Calculated properties

Ir₄Ta₂ScYP₄ (Pm); PET-OMAD-S (machine-learned potential); Debye temperature derived from elastic moduli: 277.6 K
trimagnesium dinitride (P6₃/mmc), S_N center (5-fold site), 1 in 28; hybrid DFT (HSE06) (remark: doubtful: it includes the strain energy of another functional's geometry); substitution energy: 1.5 eV
Ni₇W (P6̄m2), V_Ni⁰ center (site 1 of 3), 24-atom cell, W-rich; PET-OMAD-S (machine-learned potential); defect formation energy: 1.3 eV
nickel orthogermanate (Fd3̄m), Br_O center, 1 in 16; DFT (r2SCAN); a: 8.376 Å; average distance from the dopant atom to the nearest neighboring atom: 2.371 Å; change in average atomic volume: 5.704 %